Calculated properties

PbTiGe2O7 (C2) (fixed CaTiGe2O7 cell) was studied in BEEF-vdW, where its hole mass (harmonic mean over directions) equals 1.819 m_e.

CaCdAs (C2/m) was studied in OFR2, where its hole mass (harmonic mean over directions) equals 0.572 m_e.

Within PBEsol+D3, MgHgGe2P4 (I-4) (+2.4% uniaxial strain along [001], other dimensions held) is found to have a hole mass (harmonic mean over directions) of 0.196 m_e, an energy relative to the unstrained cell of 3.691 meV/atom and a uniaxial stress, positive in tension of 2.333 GPa.

Within r²SCAN+D3(BJ), C5H10CdN4O4S2 (P212121) (pressure: 2 GPa) (remark: doubtful: two programs disagree under rVV10) is found to have a hole mass (harmonic mean over directions) of 6.207 m_e.

Within PBEsol, In2GaBNP3 (P1) (biaxial ε∥ = -1%, (010) plane) (remark: doubtful: the gap is so narrow that the bands may be inverted) is found to have a hole mass (harmonic mean over directions) of 0.207 m_e.

C12H8AuN5O3 (C2) (biaxial ε∥ = -0.75%, (001) plane) was studied in r²SCAN+D3(BJ) (remark: doubtful), where its hole mass (harmonic mean over directions) equals 2.232 m_e.

Within r²SCAN+D4, C2H8IN (C2/m) is found to have a hole mass (harmonic mean over directions) of 1.719 m_e.

Within BEEF-vdW, Li2HgGeS2Se2 (Fmm2) (remark: doubtful) is found to have a hole mass (harmonic mean over directions) of 0.591 m_e.

LaAlF6 (Fm-3m) (+1% [110] uniaxial strain) was studied in rSCAN (remark: doubtful), where its hole mass (harmonic mean over directions) equals 5.734 m_e.

Cu4CdHgCl8 (Amm2) (fixed Cu4CdHgBr8 cell) was studied in LDA, where its hole mass (harmonic mean over directions) equals 1.024 m_e.

SnCl2F (I4/mmm) (pressure: 2 GPa) was studied in MVS (remark: doubtful), where its hole mass (harmonic mean over directions) equals 0.522 m_e.

CaLiP (P63/mmc) was studied in PBEsol+SOC, where its hole mass (harmonic mean over directions) equals 0.251 m_e.